DFT results

Within r2SCAN meta-GGA, a hydroxyl's O at an O vacancy holding two H (charge +2) in amorphous oxide of In and Ga in the atomic ratio 1:1 (remark: such values missed their lab check; a learned potential made the glass; some sites aren't minima in HSE06) is found to have a size of the quadrupole coupling C_Q of ¹⁷O (mean over 8 sites) of 6.11 MHz, a size of the quadrupole coupling C_Q of ¹⁷O (lowest of 8 sites) of 5.15 MHz, a size of the quadrupole coupling C_Q of ¹⁷O (highest of 8 sites) of 7.36 MHz and a scatter (1σ) of the size of the quadrupole coupling C_Q of ¹⁷O (over 8 sites) of 0.87 MHz. The O atom (of those within 4 Å) whose 1s level changes most at an O vacancy (charge +2) in glassy In2O3 was studied in r2SCAN meta-GGA (remark: such values missed their lab check; a learned potential made the glass; some sites aren't minima in HSE06; some sites include a lasting rearrangement of the glass), where its size of the quadrupole coupling C_Q of ¹⁷O (mean over 29 sites) equals 3.81 MHz, its size of the quadrupole coupling C_Q of ¹⁷O (lowest of 29 sites) equals 0.67 MHz, its size of the quadrupole coupling C_Q of ¹⁷O (highest of 29 sites) equals 6.53 MHz, its scatter (1σ) of the size of the quadrupole coupling C_Q of ¹⁷O (over 29 sites) equals 1.64 MHz, its size of the quadrupole coupling C_Q of ¹⁷O (mean over the 17 sites where it's bonded to 3 In) equals 4.81 MHz and its size of the quadrupole coupling C_Q of ¹⁷O (mean over the 11 sites where it's bonded to 4 In) equals 2.40 MHz. A hydroxyl's O at interstitial H (charge +1) in melt-quenched amorphous InGaZnO4 (quench rate 3 K/ps) was studied in HSE06 on r²SCAN geometries (remark: such values missed their lab check; a learned potential made the glass; some sites include a lasting rearrangement of the glass), where its size of the quadrupole coupling C_Q of ¹⁷O (mean over the 4 sites where it's bonded to 1 In and 1 Ga) equals 5.53 MHz. Within LAK on r²SCAN geometries, the O atom (of those within 4 Å) whose 1s level changes most at interstitial H (charge -1) in amorphous multicomponent oxide with In, Ga and Zn cations in a mole ratio of 1:2:1 (remark: such values missed their lab check; a learned potential made the glass; most sites include a lasting rearrangement of the glass; most sites probably have a lower form) is found to have a size of the quadrupole coupling C_Q of ¹⁷O (mean over 31 sites) of 3.81 MHz, a size of the quadrupole coupling C_Q of ¹⁷O (lowest of 31 sites) of 2.23 MHz, a size of the quadrupole coupling C_Q of ¹⁷O (highest of 31 sites) of 6.14 MHz, a scatter (1σ) of the size of the quadrupole coupling C_Q of ¹⁷O (over 31 sites) of 1.05 MHz, a size of the quadrupole coupling C_Q of ¹⁷O (mean over the 6 sites where it's bonded to 2 Ga and 1 Zn) of 4.64 MHz and a size of the quadrupole coupling C_Q of ¹⁷O (mean over the 4 sites where it's bonded to 1 In and 2 Ga) of 3.97 MHz. The O atom (of those within 4 Å) whose 1s level changes most at an O vacancy (charge 0) in amorphous oxide of In and Zn in the atomic ratio 1:1 was studied in r2SCAN meta-GGA (remark: such values missed their lab check; a learned potential made the glass; some sites may ionize in a larger cell; some sites aren't minima in HSE06; some sites include a lasting rearrangement of the glass), where its size of the quadrupole coupling C_Q of ¹⁷O (mean over 25 sites) equals 2.51 MHz, its size of the quadrupole coupling C_Q of ¹⁷O (lowest of 25 sites) equals 1.14 MHz, its size of the quadrupole coupling C_Q of ¹⁷O (highest of 25 sites) equals 5.20 MHz, its scatter (1σ) of the size of the quadrupole coupling C_Q of ¹⁷O (over 25 sites) equals 0.84 MHz, its size of the quadrupole coupling C_Q of ¹⁷O (mean over the 10 sites where it's bonded to 2 In and 2 Zn) equals 2.62 MHz and its size of the quadrupole coupling C_Q of ¹⁷O (mean over the 3 sites where it's bonded to 3 In and 1 Zn) equals 1.69 MHz. Within LAK on r²SCAN geometries, the O atom (of those within 4 Å) whose 1s level changes most at an O vacancy (charge 0) in amorphous oxide of In and Zn in the atomic ratio 5:1 (remark: such values missed their lab check; a learned potential made the glass; most sites may ionize in a larger cell; some sites aren't minima in HSE06; some sites include a lasting rearrangement of the glass) is found to have a size of the quadrupole coupling C_Q of ¹⁷O (mean over 21 sites) of 2.79 MHz, a size of the quadrupole coupling C_Q of ¹⁷O (lowest of 21 sites) of 0.73 MHz, a size of the quadrupole coupling C_Q of ¹⁷O (highest of 21 sites) of 4.93 MHz, a scatter (1σ) of the size of the quadrupole coupling C_Q of ¹⁷O (over 21 sites) of 1.37 MHz, a size of the quadrupole coupling C_Q of ¹⁷O (mean over the 3 sites where it's bonded to 2 In and 2 Zn) of 2.76 MHz and a size of the quadrupole coupling C_Q of ¹⁷O (mean over the 4 sites where it's bonded to 3 In) of 4.14 MHz. The O atom (of those within 4 Å) whose 1s level changes most at an O vacancy (charge +2) in amorphous In-Ga oxide (In:Ga = 2:1) was studied in r2SCAN meta-GGA (remark: such values missed their lab check; a learned potential made the glass; some sites aren't minima in HSE06; some sites include a lasting rearrangement of the glass), where its size of the quadrupole coupling C_Q of ¹⁷O (mean over 35 sites) equals 4.20 MHz, its size of the quadrupole coupling C_Q of ¹⁷O (lowest of 35 sites) equals 1.67 MHz, its size of the quadrupole coupling C_Q of ¹⁷O (highest of 35 sites) equals 6.20 MHz, its scatter (1σ) of the size of the quadrupole coupling C_Q of ¹⁷O (over 35 sites) equals 1.36 MHz, its size of the quadrupole coupling C_Q of ¹⁷O (mean over the 11 sites where it's bonded to 2 In and 1 Ga) equals 4.83 MHz and its size of the quadrupole coupling C_Q of ¹⁷O (mean over the 7 sites where it's bonded to 2 In and 2 Ga) equals 2.81 MHz. Within r2SCAN meta-GGA, a hydroxyl's O at an O vacancy holding two H (charge +2) in amorphous oxide of In and Ga in the atomic ratio 1:2 (remark: such values missed their lab check; a learned potential made the glass; some sites aren't minima in HSE06; some sites include a lasting rearrangement of the glass) is found to have a size of the quadrupole coupling C_Q of ¹⁷O (mean over 8 sites) of 6.13 MHz, a size of the quadrupole coupling C_Q of ¹⁷O (lowest of 8 sites) of 4.71 MHz, a size of the quadrupole coupling C_Q of ¹⁷O (highest of 8 sites) of 7.56 MHz and a scatter (1σ) of the size of the quadrupole coupling C_Q of ¹⁷O (over 8 sites) of 1.00 MHz. A hydroxyl's O at two interstitial H from a split H2 (charge 0) in amorphous oxide of In and Zn in the atomic ratio 2:1 was studied in LAK on r²SCAN geometries (remark: such values missed their lab check; a learned potential made the glass), where its size of the quadrupole coupling C_Q of ¹⁷O (mean over 4 sites) equals 4.42 MHz, its size of the quadrupole coupling C_Q of ¹⁷O (lowest of 4 sites) equals 2.83 MHz, its size of the quadrupole coupling C_Q of ¹⁷O (highest of 4 sites) equals 5.48 MHz and its scatter (1σ) of the size of the quadrupole coupling C_Q of ¹⁷O (over 4 sites) equals 1.14 MHz. Within r2SCAN meta-GGA, the O atom (of those within 4 Å) whose 1s level changes most at an O vacancy holding one H (charge -1; with two electrons trapped on metals) in amorphous Ga-Zn oxide (Ga:Zn = 5:1) (remark: such values missed their lab check; a learned potential made the glass; some sites include a lasting rearrangement of the glass) is found to have a size of the quadrupole coupling C_Q of ¹⁷O (mean over 27 sites) of 4.88 MHz, a size of the quadrupole coupling C_Q of ¹⁷O (lowest of 27 sites) of 2.08 MHz, a size of the quadrupole coupling C_Q of ¹⁷O (highest of 27 sites) of 6.75 MHz, a scatter (1σ) of the size of the quadrupole coupling C_Q of ¹⁷O (over 27 sites) of 1.10 MHz, a size of the quadrupole coupling C_Q of ¹⁷O (mean over the 4 sites where it's bonded to 2 Ga) of 6.11 MHz and a size of the quadrupole coupling C_Q of ¹⁷O (mean over the 4 sites where it's bonded to 2 Ga and 1 Zn) of 4.77 MHz. Within LAK on r²SCAN geometries, the O atom (of those within 4 Å) whose 1s level changes most at an O vacancy holding one H (charge -1; with two electrons trapped on metals) in amorphous multicomponent oxide with In, Ga and Zn cations in a mole ratio of 2:3:1 (remark: such values missed their lab check; a learned potential made the glass; some sites may ionize in a larger cell; some sites aren't minima in HSE06; some sites include a lasting rearrangement of the glass; most sites are probably less stable than at charge +1) is found to have a size of the quadrupole coupling C_Q of ¹⁷O (mean over the 6 sites where it's bonded to 2 In, 1 Ga and 1 Zn) of 2.53 MHz, a size of the quadrupole coupling C_Q of ¹⁷O (mean over the 3 sites where it's bonded to 1 In and 2 Ga) of 5.27 MHz and a size of the quadrupole coupling C_Q of ¹⁷O (mean over the 3 sites where it's bonded to 1 In, 1 Ga and 1 Zn) of 3.70 MHz. The O atom (of those within 4 Å) whose 1s level changes most at an O vacancy (charge +2) in amorphous multicomponent oxide with In, Ga and Zn cations in a mole ratio of 2:1:1 was studied in HSE06 on r²SCAN geometries (remark: such values missed their lab check; a learned potential made the glass; some sites aren't minima in HSE06; some sites include a lasting rearrangement of the glass), where its size of the quadrupole coupling C_Q of ¹⁷O (mean over the 3 sites where it's bonded to 3 In and 1 Ga) equals 3.72 MHz and its size of the quadrupole coupling C_Q of ¹⁷O (mean over the 6 sites where it's bonded to 1 In, 1 Ga and 1 Zn) equals 4.57 MHz.